Computed values

According to r2SCAN with independent particles and HSE06's gap, where absorption reaches 1 per μm, GeS2 (space group #62) (gap: HSE06, wavelength: 589, thickness: 500) (remark: 0.40 eV above the gap) has a photon energy at α = 1 × 10⁴ cm⁻¹ of 2.80 eV.
At the r2SCAN+rVV10 with independent particles and HSE06's gap, where absorption reaches 1 per μm level, Hg3Nb2O2F8 (space group P1) (remark: by direct transitions alone, 0.02 eV above the indirect gap) shows a photon energy at α = 1 × 10⁴ cm⁻¹ of 2.50 eV.
At the r2SCAN with independent particles and HSE06's gap, where absorption reaches 1 per μm level, RbBr3 (space group R-3m) (remark: by direct transitions alone, 0.27 eV above the indirect gap) shows a photon energy at α = 1 × 10⁴ cm⁻¹ of 3.34 eV.
According to r2SCAN+rVV10 with independent particles and HSE06's gap, where absorption reaches 1 per μm, Ca2AgPCl2 (space group #194) has a photon energy at α = 1 × 10⁴ cm⁻¹ of 1.70 eV.